With DFT-r2SCAN, we obtain for triclinic ZnSiO3 (P-1) an ε_s of 7.
With DFT-PBEsol, we obtain for MgZn4S4Se (R3m) an ε_s of 9.